First-principles data

AlOs (No. 221), C bound to the Al vacancy, 4 Os and 1 Al around the carbon atom by r2SCAN+rVV10 on rescaled r2SCAN geometries (remark: not checked against measurements; the lone vacancy reconstructs, with one Os atom moved from its own site to a site of Al) -> E$_b$ of interstitial C to the vacancy (no ZPE, E$_b$ > 0 for attraction) 0.78 eV, C–vacancy binding energy (relative to interstitial C, positive for attraction, with r2SCAN ZPE correction) 0.80 eV